Simulation summary

niobium telluride Nb5Te4 (space group I4/m), (001) facet, thickness t = 5.4 Å
functional: GGA-PBE
calculated E_gap: 0.0 eV